Calculations on FeNi6Pt [Pmm2] with GGA-PBEsol (remark: doubtful: it includes the strain energy of another functional's geometry) yield a formation energy per atom of -0.03 eV per atom.
Calculations on AlAs3In4N2 [C2] with GGA-PBEsol yield a formation energy per atom of -0.18 eV per atom.
With r²SCAN, we obtain for Ti3AlC2 [P63/mmc] a formation energy per atom of -0.93 eV per atom.
Measurements on FeP (Pnma) find a formation enthalpy of -30 kcal/mol, or -0.65 eV/atom (298 K). Calculations on MnP-type FeP [Pnma] with r²SCAN+rVV10 (remark: doubtful: it includes the strain energy of another functional's geometry) yield a formation energy per atom of -0.48 eV per atom.